Simulation summary

Compound; Space group; System; Method; Remark; Result
tetragonal CaIr2SiGe; I4mm; neutral vacant iridium site (Va_Ir), 25 atoms per supercell; SCAN; -; average DOS within approximately ±0.4 eV of the Fermi level 0.317 states/eV per atom
LaGa6Al; P4/mmm; -; HSE06 hybrid DFT; -; average DOS within approximately ±0.4 eV of the Fermi level 0.282 states/eV per atom
monoclinic Fe3Co2Ni7; Pm; silver-on-nickel substitution (Ag_Ni) (site 3 of 4), 1 in every 14 substituted; MS-B86bl; -; "average DOS within approximately ±0.4 eV of the Fermi level 0.592 states/eV per atom; spin polarisation in the vicinity of the Fermi level -46.86 %; net spin magnetization integrated over the cell 32.86 μ_B; largest atomic spin magnetic moment 2.977 μ_B"
rhombohedral Cu3NiTeSe3; R3m; -; DFT-LDA; -; average DOS within approximately ±0.4 eV of the Fermi level 0.778 states/eV per atom
rhombohedral Hf3Zr2C4N; R-3m; -; MGGAC; -; average DOS within approximately ±0.4 eV of the Fermi level 0.151 states/eV per atom
Ca2Rh3Zn; R-3m; Li substituting for Zn, 1 in 4; r²SCAN+SOC; -; average DOS within approximately ±0.4 eV of the Fermi level 0.815 states/eV per atom
monoclinic Nb6Mo5Pt; C2/m; neutral molybdenum-on-niobium antisite (Mo_Nb) (next to 6 Mo, 6 Nb and 2 Pt), 24 atoms per supercell; HSE06 hybrid DFT; -; average DOS within approximately ±0.4 eV of the Fermi level 0.447 states/eV per atom
triclinic Hf2Nb7C6; P1; -; r2SCAN meta-GGA; -; average DOS within approximately ±0.4 eV of the Fermi level 0.299 states/eV per atom
tetragonal Ni4AuGa3; P4/mmm; neutral vacant gold site (Va_Au), 32 atoms per supercell; GGA-PBEsol; -; average DOS within approximately ±0.4 eV of the Fermi level 0.514 states/eV per atom
tetragonal Pt2AgS4; I4_1/amd; chlorine-on-sulfur substitution (Cl_S), 1 in every 16 substituted; rev-vdW-DF2; -; average DOS within approximately ±0.4 eV of the Fermi level 0.322 states/eV per atom
Fe3Ge; Pm-3m; Na substituting for Fe, 1 in 24; r2SCAN meta-GGA; -; "average DOS within approximately ±0.4 eV of the Fermi level 0.532 states/eV per atom; spin polarisation in the vicinity of the Fermi level -12.11 %; net spin magnetization integrated over the cell 61.13 μ_B; largest atomic spin magnetic moment 2.838 μ_B"
Nb3Co3GeSi2; P-6; Ga substituting for Si (next to 3 Co and 6 Nb), 16.7% Ga; GGA-PBEsol; doubtful: the average over energy may be far from the value at the Fermi level itself, and can even change the other way; "average DOS within approximately ±0.4 eV of the Fermi level 0.837 states/eV per atom; spin polarisation in the vicinity of the Fermi level -3.42 %"